- Bi2RhCa in P4/nmm, (100) surface, 9.0 Å thin film: r²SCAN average nearest-neighbour interatomic distance 2.834 Å, distance between the top and bottom atomic planes of the slab 7.362 Å, shortest interatomic distance 2.604 Å
- Ac3O4I in P4/mmm, neutral Xe_i defect, 32-site supercell: HSE calculated largest gap near EF 3.709 eV, calculated energy gap between occupied and unoccupied states 3.709 eV
- GaAl4PSb4 in Cm, neutral Al vacancy (next to 1 P and 3 Sb), 30-atom cell, from the pure elements: r²SCAN (remark: doubtful) E_form 3.38 eV
- ZnIr2Hf in Fm-3m: r²SCAN mean atomic volume 15.4 Å³/atom